Calculated properties

When cubic Ba₂YAuO₆ (space group Fm-3m) is calculated with DFT (r2SCAN), the vibrational free energy (50 K) is 54 meV/atom, the vibrational free energy (100 K) is 52 meV/atom, the vibrational free energy (200 K) is 38 meV/atom, the vibrational free energy (298 K) is 17 meV/atom, the vibrational free energy (600 K) is -89 meV/atom and the vibrational free energy (1000 K) is -285 meV/atom.

When hexagonal KAgTe (space group P6₃/mmc) is calculated with r2SCAN+rVV10, the vibrational free energy (50 K) is 16 meV/atom, the vibrational free energy (100 K) is 8 meV/atom, the vibrational free energy (200 K) is -24 meV/atom, the vibrational free energy (298 K) is -67 meV/atom, the vibrational free energy (600 K) is -245 meV/atom and the vibrational free energy (1000 K) is -541 meV/atom.

We ran r2SCAN+rVV10 on orthorhombic LaSeF (space group Pnma) and found that its vibrational free energy (50 K) is 29 meV/atom, its vibrational free energy (100 K) is 25 meV/atom, its vibrational free energy (200 K) is 3 meV/atom, its vibrational free energy (298 K) is -29 meV/atom, its vibrational free energy (600 K) is -172 meV/atom and its vibrational free energy (1000 K) is -420 meV/atom.

When NdTiO3 (space group Pnma) is calculated with r2SCAN+U, the vibrational free energy (50 K) is 59 meV/atom, the vibrational free energy (100 K) is 58 meV/atom, the vibrational free energy (200 K) is 48 meV/atom, the vibrational free energy (298 K) is 31 meV/atom, the vibrational free energy (600 K) is -59 meV/atom and the vibrational free energy (1000 K) is -236 meV/atom.

We ran r2SCAN+U on monoclinic Cu₂FeF₆ (space group P2₁/c) and found that its vibrational free energy (50 K) is 47 meV/atom, its vibrational free energy (100 K) is 45 meV/atom, its vibrational free energy (200 K) is 32 meV/atom, its vibrational free energy (298 K) is 10 meV/atom, its vibrational free energy (600 K) is -97 meV/atom and its vibrational free energy (1000 K) is -297 meV/atom.

When K2MgRuH6 (space group P-3m1) is calculated with DFT (r2SCAN), the vibrational free energy (50 K) is 125 meV/atom, the vibrational free energy (100 K) is 123 meV/atom, the vibrational free energy (200 K) is 114 meV/atom, the vibrational free energy (298 K) is 99 meV/atom, the vibrational free energy (600 K) is 27 meV/atom and the vibrational free energy (1000 K) is -113 meV/atom.

When hexagonal Nb₃S₄ (space group P6₃/m) is calculated with DFT (r2SCAN), the vibrational free energy (50 K) is 46 meV/atom, the vibrational free energy (100 K) is 44 meV/atom, the vibrational free energy (200 K) is 32 meV/atom, the vibrational free energy (298 K) is 10 meV/atom, the vibrational free energy (600 K) is -96 meV/atom and the vibrational free energy (1000 K) is -295 meV/atom.

When orthorhombic BaLaAuSe₂S (space group Cmcm) is calculated with r2SCAN+rVV10, the vibrational free energy (50 K) is 21 meV/atom, the vibrational free energy (100 K) is 13 meV/atom, the vibrational free energy (200 K) is -15 meV/atom, the vibrational free energy (298 K) is -55 meV/atom, the vibrational free energy (600 K) is -221 meV/atom and the vibrational free energy (1000 K) is -502 meV/atom.

When monoclinic BaBiCuSe₃ (space group P2₁/m) is calculated with r2SCAN+rVV10, the vibrational free energy (50 K) is 18 meV/atom, the vibrational free energy (100 K) is 11 meV/atom, the vibrational free energy (200 K) is -18 meV/atom, the vibrational free energy (298 K) is -59 meV/atom, the vibrational free energy (600 K) is -228 meV/atom and the vibrational free energy (1000 K) is -513 meV/atom.

We ran DFT (r2SCAN) on tetragonal Gd₂Si₂O₇ (space group P4₁2₁2) and found that its vibrational free energy (50 K) is 81 meV/atom, its vibrational free energy (100 K) is 80 meV/atom, its vibrational free energy (200 K) is 71 meV/atom, its vibrational free energy (298 K) is 57 meV/atom, its vibrational free energy (600 K) is -22 meV/atom and its vibrational free energy (1000 K) is -180 meV/atom.

We ran DFT (r2SCAN) on rhombohedral SrRu₂O₈ (space group R-3) and found that its vibrational free energy (50 K) is 62 meV/atom, its vibrational free energy (100 K) is 58 meV/atom, its vibrational free energy (200 K) is 42 meV/atom, its vibrational free energy (298 K) is 18 meV/atom, its vibrational free energy (600 K) is -93 meV/atom and its vibrational free energy (1000 K) is -294 meV/atom.

We ran r2SCAN+rVV10 on TlGaSe2 (space group I4/mcm) and found that its vibrational free energy (50 K) is 20 meV/atom, its vibrational free energy (100 K) is 12 meV/atom, its vibrational free energy (200 K) is -19 meV/atom, its vibrational free energy (298 K) is -60 meV/atom, its vibrational free energy (600 K) is -232 meV/atom and its vibrational free energy (1000 K) is -520 meV/atom.

When Sm3Au3Bi4 (space group I-43d) is calculated with r2SCAN+rVV10, the vibrational free energy (50 K) is 15 meV/atom, the vibrational free energy (100 K) is 6 meV/atom, the vibrational free energy (200 K) is -26 meV/atom, the vibrational free energy (298 K) is -71 meV/atom, the vibrational free energy (600 K) is -251 meV/atom and the vibrational free energy (1000 K) is -551 meV/atom.

We ran r2SCAN+rVV10 on tetragonal Ga₂SiTe (space group I-42d) and found that its vibrational free energy (50 K) is 34 meV/atom, its vibrational free energy (100 K) is 30 meV/atom, its vibrational free energy (200 K) is 10 meV/atom, its vibrational free energy (298 K) is -20 meV/atom, its vibrational free energy (600 K) is -155 meV/atom and its vibrational free energy (1000 K) is -392 meV/atom.

When LaV(PO4)2 (space group C2) is calculated with r2SCAN+U, the vibrational free energy (50 K) is 89 meV/atom, the vibrational free energy (100 K) is 88 meV/atom, the vibrational free energy (200 K) is 80 meV/atom, the vibrational free energy (298 K) is 65 meV/atom, the vibrational free energy (600 K) is -10 meV/atom and the vibrational free energy (1000 K) is -162 meV/atom.

We ran r2SCAN+rVV10 on triclinic PbSbF₇ (space group P-1) and found that its vibrational free energy (50 K) is 51 meV/atom, its vibrational free energy (100 K) is 48 meV/atom, its vibrational free energy (200 K) is 32 meV/atom, its vibrational free energy (298 K) is 8 meV/atom, its vibrational free energy (600 K) is -104 meV/atom and its vibrational free energy (1000 K) is -311 meV/atom.

We ran DFT (r2SCAN) on rhombohedral Mg₂AlCr₃S₈ (space group R-3m) and found that its vibrational free energy (50 K) is 48 meV/atom, its vibrational free energy (100 K) is 47 meV/atom, its vibrational free energy (200 K) is 37 meV/atom, its vibrational free energy (298 K) is 17 meV/atom, its vibrational free energy (600 K) is -82 meV/atom and its vibrational free energy (1000 K) is -272 meV/atom.

When monoclinic Mg₂Si₂AsP₃ (space group C2) is calculated with DFT (r2SCAN), the vibrational free energy (50 K) is 52 meV/atom, the vibrational free energy (100 K) is 50 meV/atom, the vibrational free energy (200 K) is 38 meV/atom, the vibrational free energy (298 K) is 18 meV/atom, the vibrational free energy (600 K) is -82 meV/atom and the vibrational free energy (1000 K) is -272 meV/atom.

When tetragonal Sr₂AlO₃F (space group P4/nmm) is calculated with DFT (r2SCAN), the vibrational free energy (50 K) is 59 meV/atom, the vibrational free energy (100 K) is 58 meV/atom, the vibrational free energy (200 K) is 48 meV/atom, the vibrational free energy (298 K) is 30 meV/atom, the vibrational free energy (600 K) is -63 meV/atom and the vibrational free energy (1000 K) is -242 meV/atom.

When Hf3Zn3C (space group Fd-3m) is calculated with DFT (r2SCAN), the vibrational free energy (50 K) is 36 meV/atom, the vibrational free energy (100 K) is 33 meV/atom, the vibrational free energy (200 K) is 14 meV/atom, the vibrational free energy (298 K) is -14 meV/atom, the vibrational free energy (600 K) is -144 meV/atom and the vibrational free energy (1000 K) is -374 meV/atom.

When MgSc2S4 (space group Fd-3m) is calculated with DFT (r2SCAN), the vibrational free energy (50 K) is 43 meV/atom, the vibrational free energy (100 K) is 41 meV/atom, the vibrational free energy (200 K) is 29 meV/atom, the vibrational free energy (298 K) is 6 meV/atom, the vibrational free energy (600 K) is -102 meV/atom and the vibrational free energy (1000 K) is -305 meV/atom.

We ran r2SCAN+rVV10 on BaSr4S5 (space group Immm) and found that its vibrational free energy (50 K) is 28 meV/atom, its vibrational free energy (100 K) is 25 meV/atom, its vibrational free energy (200 K) is 5 meV/atom, its vibrational free energy (298 K) is -26 meV/atom, its vibrational free energy (600 K) is -164 meV/atom and its vibrational free energy (1000 K) is -407 meV/atom.

When cubic PbSe₂ (space group Pa-3) is calculated with r2SCAN+rVV10, the vibrational free energy (50 K) is 15 meV/atom, the vibrational free energy (100 K) is 5 meV/atom, the vibrational free energy (200 K) is -30 meV/atom, the vibrational free energy (298 K) is -77 meV/atom, the vibrational free energy (600 K) is -265 meV/atom and the vibrational free energy (1000 K) is -574 meV/atom.

We ran DFT (r2SCAN) on rhombohedral CaHfO₃ (space group R-3) and found that its vibrational free energy (50 K) is 62 meV/atom, its vibrational free energy (100 K) is 61 meV/atom, its vibrational free energy (200 K) is 52 meV/atom, its vibrational free energy (298 K) is 35 meV/atom, its vibrational free energy (600 K) is -54 meV/atom and its vibrational free energy (1000 K) is -227 meV/atom.

When monoclinic SrSc₄Si₅O₁₇ (space group P2₁/m) is calculated with DFT (r2SCAN), the vibrational free energy (50 K) is 87 meV/atom, the vibrational free energy (100 K) is 86 meV/atom, the vibrational free energy (200 K) is 80 meV/atom, the vibrational free energy (298 K) is 67 meV/atom, the vibrational free energy (600 K) is -4 meV/atom and the vibrational free energy (1000 K) is -150 meV/atom.

We ran r2SCAN+rVV10 on Mg3MnTe4 (space group P-4m2) and found that its vibrational free energy (50 K) is 27 meV/atom, its vibrational free energy (100 K) is 20 meV/atom, its vibrational free energy (200 K) is -4 meV/atom, its vibrational free energy (298 K) is -40 meV/atom, its vibrational free energy (600 K) is -192 meV/atom and its vibrational free energy (1000 K) is -454 meV/atom.

We ran DFT (r2SCAN) on monoclinic Cu₂HfTe₂Se (space group C2/m) and found that its vibrational free energy (50 K) is 23 meV/atom, its vibrational free energy (100 K) is 17 meV/atom, its vibrational free energy (200 K) is -7 meV/atom, its vibrational free energy (298 K) is -43 meV/atom, its vibrational free energy (600 K) is -197 meV/atom and its vibrational free energy (1000 K) is -461 meV/atom.

When Cu2GaBSe4 (space group I-4) is calculated with DFT (r2SCAN), the vibrational free energy (50 K) is 38 meV/atom, the vibrational free energy (100 K) is 34 meV/atom, the vibrational free energy (200 K) is 16 meV/atom, the vibrational free energy (298 K) is -12 meV/atom, the vibrational free energy (600 K) is -140 meV/atom and the vibrational free energy (1000 K) is -367 meV/atom.

When PdSe2 (space group C2/c) is calculated with DFT (r2SCAN), the vibrational free energy (50 K) is 28 meV/atom, the vibrational free energy (100 K) is 23 meV/atom, the vibrational free energy (200 K) is 2 meV/atom, the vibrational free energy (298 K) is -29 meV/atom, the vibrational free energy (600 K) is -171 meV/atom and the vibrational free energy (1000 K) is -418 meV/atom.

We ran r2SCAN+rVV10 on Zn4(P2S6)3 (space group C2/m) and found that its vibrational free energy (50 K) is 50 meV/atom, its vibrational free energy (100 K) is 47 meV/atom, its vibrational free energy (200 K) is 32 meV/atom, its vibrational free energy (298 K) is 8 meV/atom, its vibrational free energy (600 K) is -103 meV/atom and its vibrational free energy (1000 K) is -308 meV/atom.

We ran r2SCAN+U on monoclinic LaTi₃O₇ (space group P2₁/m) and found that its vibrational free energy (50 K) is 66 meV/atom, its vibrational free energy (100 K) is 65 meV/atom, its vibrational free energy (200 K) is 57 meV/atom, its vibrational free energy (298 K) is 41 meV/atom, its vibrational free energy (600 K) is -43 meV/atom and its vibrational free energy (1000 K) is -210 meV/atom.

When orthorhombic SrYAgSe₂S (space group Cmcm) is calculated with DFT (r2SCAN), the vibrational free energy (50 K) is 24 meV/atom, the vibrational free energy (100 K) is 19 meV/atom, the vibrational free energy (200 K) is -6 meV/atom, the vibrational free energy (298 K) is -41 meV/atom, the vibrational free energy (600 K) is -193 meV/atom and the vibrational free energy (1000 K) is -455 meV/atom.